DFT results

Within rev-vdW-DF2, the sublimation 1/2 Zn2(C14H25N2Si)2(Me)2(s) → ZnC15H28N2Si(g) (C14H25N2Si has SMILES CC(C)C(C)(C)[Si](C)(C)[N-]Cc1ccccn1) (molecular solid crystallizing in P21/c, primitive cell containing 2 formula units) (remark: this method missed its lab check on differences between like compounds; this functional's sublimation energies depend on the pseudopotentials) is found to have a static sublimation energy (no vibrations) of 143.1 kJ/mol and a sublimation enthalpy at 298 K (estimated as the static energy minus 2RT) of 138.1 kJ/mol.

solid Mo(C4H6)(C5H5)(allyl) (C4H6 has SMILES C=CC=C) (molecular solid crystallizing in P21/c, primitive cell containing 4 formula units) was studied in r²SCAN-D4//rev-vdW-DF2 (remark: the same calculation in rev-vdW-DF2 missed its lab check on differences between like compounds), where its static sublimation energy (no vibrations) equals 93.2 kJ/mol, its sublimation enthalpy at 298 K (estimated as the static energy minus 2RT) equals 88.2 kJ/mol and its D4 dispersion part of the static sublimation energy equals 57.3 kJ/mol.

solid Co(C6H10)(C5H5) (C6H10 has SMILES C=CCCC=C) (molecular crystal, space group Pc, 2 formula units per primitive cell, an ordered model of a disordered crystal) was studied in rev-vdW-DF2 (remark: this method missed its lab check on differences between like compounds; this functional's sublimation energies depend on the pseudopotentials), where its static sublimation energy (no vibrations) equals 89.6 kJ/mol, its sublimation enthalpy at 298 K (estimated as the static energy minus 2RT) equals 84.6 kJ/mol, its energy to separate the crystal into unrelaxed molecules equals 90.9 kJ/mol and its energy change of a free molecule on relaxing from its shape in the crystal equals -1.3 kJ/mol.

Within r²SCAN+rVV10//rev-vdW-DF2, solid BiBr3 (molecular crystal, space group P21/c, 4 formula units per primitive cell) (remark: the same calculation in rev-vdW-DF2 missed its lab check on differences between like compounds; the crystal's bond lengths may be wrong, to judge by measurements; the molecule's bonding changes as it leaves the crystal) is found to have a static sublimation energy (no vibrations) of 129.3 kJ/mol and a sublimation enthalpy at 298 K of 124.4 kJ/mol.

Within rev-vdW-DF2, solid Hf(C7H7)(C5H4Me) (C7H7 has SMILES C1=CC=C[CH-]C=C1) (molecular crystal, space group P21/c, 4 formula units per primitive cell, hypothetical packing copied from the Zr analogue) (remark: this method missed its lab check on differences between like compounds; this functional's sublimation energies depend on the pseudopotentials) is found to have a static sublimation energy (no vibrations) of 108.5 kJ/mol, a sublimation enthalpy at 298 K (estimated as the static energy minus 2RT) of 103.6 kJ/mol, an energy to separate the crystal into unrelaxed molecules of 110.3 kJ/mol and an energy change of a free molecule on relaxing from its shape in the crystal of -1.7 kJ/mol.

Within rev-vdW-DF2, solid Ru(C12H17O)(C5Me5) (C12H17O has SMILES C=C(C)C=C1C=C([O-])CC(C)(C)C1) (molecular crystal, space group P21/c, 4 formula units per primitive cell) (remark: this method missed its lab check on differences between like compounds; this functional's sublimation energies depend on the pseudopotentials) is found to have a static sublimation energy (no vibrations) of 133.9 kJ/mol, a sublimation enthalpy at 298 K (estimated as the static energy minus 2RT) of 128.9 kJ/mol, an energy to separate the crystal into unrelaxed molecules of 138.1 kJ/mol and an energy change of a free molecule on relaxing from its shape in the crystal of -4.3 kJ/mol.

the sublimation Al2(C7H8NO)2(Me)4(s) → Al2(C7H8NO)2(Me)4(g) (C7H8NO has SMILES CC([O-])c1ccccn1) (hypothetical P2/c molecular crystal with 2 formula units in the primitive cell, packing taken from the Ga analog) was studied in r²SCAN+rVV10//rev-vdW-DF2 (remark: the same calculation in rev-vdW-DF2 missed its lab check on differences between like compounds), where its static sublimation energy (no vibrations) equals 166.2 kJ/mol and its sublimation enthalpy at 298 K (estimated as the static energy minus 2RT) equals 161.2 kJ/mol.

Within PBE0-D4//rev-vdW-DF2, solid Ti(C5H5)(C3H3N2)Cl2 (C3H3N2 has SMILES c1cn[n-]c1) (molecular crystal, space group Pbca, 8 formula units per primitive cell) (remark: the same calculation in rev-vdW-DF2 missed its lab check on differences between like compounds) is found to have a static sublimation energy (no vibrations) of 101.2 kJ/mol, a sublimation enthalpy at 298 K (estimated as the static energy minus 2RT) of 96.2 kJ/mol and a D4 dispersion part of the static sublimation energy of 92.9 kJ/mol.

solid Zn(C19H27N2)(Me) (C19H27N2 has SMILES c1ccc([N-]C2CCCCC2)c(=NC2CCCCC2)cc1) (molecular solid crystallizing in P-1, primitive cell containing 4 formula units) was studied in rev-vdW-DF2 (remark: this method missed its lab check on differences between like compounds; this functional's sublimation energies depend on the pseudopotentials), where its static sublimation energy (no vibrations) equals 143.6 kJ/mol, its sublimation enthalpy at 298 K (estimated as the static energy minus 2RT) equals 138.7 kJ/mol, its energy to separate the crystal into unrelaxed molecules equals 147.5 kJ/mol and its energy change of a free molecule on relaxing from its shape in the crystal equals -3.9 kJ/mol.

solid Ru(C9H15O2)3 (C9H15O2 has SMILES CCCCC(C(C)=O)=C(C)[O-]) (molecular crystal, space group P-1, 2 formula units per primitive cell, hypothetical packing copied from the Co analogue) was studied in PBE0-D4//rev-vdW-DF2 (remark: the same calculation in rev-vdW-DF2 missed its lab check on differences between like compounds), where its static sublimation energy (no vibrations) equals 172.8 kJ/mol, its sublimation enthalpy at 298 K (estimated as the static energy minus 2RT) equals 167.9 kJ/mol and its D4 dispersion part of the static sublimation energy equals 184.9 kJ/mol.

solid Ga(hfac)3 (hypothetical P21/c molecular crystal with 4 formula units in the primitive cell, packing taken from the Cr analog) was studied in r²SCAN+rVV10//rev-vdW-DF2 (remark: the same calculation in rev-vdW-DF2 missed its lab check on differences between like compounds), where its static sublimation energy (no vibrations) equals 157.0 kJ/mol and its sublimation enthalpy at 298 K equals 151.4 kJ/mol.

Within r²SCAN-D4//rev-vdW-DF2, solid Ga(CH2tBu)(acac)(Me) (CH2tBu has SMILES CC(C)(C)[CH2-]) (hypothetical P21/c molecular crystal with 4 formula units in the primitive cell, packing taken from the In analog) (remark: the same calculation in rev-vdW-DF2 missed its lab check on differences between like compounds) is found to have a static sublimation energy (no vibrations) of 84.2 kJ/mol, a sublimation enthalpy at 298 K (estimated as the static energy minus 2RT) of 79.2 kJ/mol and a D4 dispersion part of the static sublimation energy of 56.9 kJ/mol.